Formula & Space group & System & Method & Remark & Density of states within about 0.2 eV of the Fermi level [states/eV per atom] \\
\hline
Mo3 Nb1 W2 & Cmm2, orthorhombic & (010) surface, film 4.5 angstroms in thickness & PBE & - & 1.089 \\
indium metal & - & (001) slab, approx. thickness 7 Å, Sn instead of the outermost In & r²SCAN & doubtful & 0.281 \\
NaTl-type LiZn & Fd-3m & (111) surface, 7.0 Å film & PBEsol & doubtful & 0.487 \\
Ge1 Si1 Ti1 & P2/c, monoclinic & (001) surface, film 9.0 angstroms in thickness & PBE & - & 0.562 \\